AlAs2In3PSb (Cm) | PET-MAD-S 1.6 (machine-learned potential) | Debye temperature from elastic constants 257.6 K
Si6V2W (C222) | DFT (PBEsol) | Debye temperature from elastic constants 697.9 K
AgIn2NiBiSb (C2) | DFT (PBEsol) | Debye temperature from elastic constants 160.0 K
InMgSc2 (P4/mmm) | hybrid DFT (HSE06) | Debye temperature from elastic constants 373.6 K
C3Ir2NPt2Sr4 (Fmmm) | MACE-MPA-0 (machine-learned potential) | Debye temperature from elastic constants 250.2 K
BaGe3SnSr3 (Pmm2) | DFT (PBEsol) | Debye temperature from elastic constants 232.0 K
Cl6HgKNaPb (R3) | PET-MAD-S 1.6 (machine-learned potential) | Debye temperature from elastic constants 129.1 K
Hf4PtZn (Cmmm) | DFT (PBEsol) | Debye temperature from elastic constants 241.5 K
Al2InSb3 (I-4m2) | DFT (PBEsol) | Debye temperature from elastic constants 245.8 K
Cu2CdI4 (I-42m) | DFT (PBEsol) | Debye temperature from elastic constants 141.4 K
CuRhTe4 (P2/m) | hybrid DFT (HSE06) | Debye temperature from elastic constants 216.2 K
C4NbVW2 (Cmmm) | DFT (PBEsol) | Debye temperature from elastic constants 657.0 K
AlLi2S2Se2Y (C2) | DFT (PBEsol) | Debye temperature from elastic constants 215.5 K
Ca3Mg3Ge2O2 (Fmm2) | MACE-MPA-0 (machine-learned potential) | Debye temperature from elastic constants 390.0 K
Cu2GeHgSe2Te2 (Fmm2) | DFT (PBEsol) | Debye temperature from elastic constants 205.7 K
Y2RuCoZn (Imm2) | DFT (PBEsol) | Debye temperature from elastic constants 300.7 K
Ga4Te3SSe2 (Cm) | PET-OMat-S (machine-learned potential) | Debye temperature from elastic constants 165.5 K
NbRu7 (Cmm2) | DFT (PBEsol) | Debye temperature from elastic constants 534.9 K
AlGa3P2Sb2 (Cmm2) | PET-OMAD-S (machine-learned potential) | Debye temperature from elastic constants 307.8 K
Ag3Ru3W2 (Amm2) | DFT (PBEsol) | Debye temperature from elastic constants 351.0 K
Ba2Pd3 (Immm) | DFT (PBEsol) | Debye temperature from elastic constants 185.4 K
CsMgSb (P4/nmm) | DFT (PBEsol) | Debye temperature from elastic constants 170.9 K
Cs2Te5 (C2/m) | DFT (PBEsol) | Debye temperature from elastic constants 124.4 K
Al3GaN6Sc2 (P3m1) | DFT (r2SCAN) | Debye temperature from elastic constants 930.9 K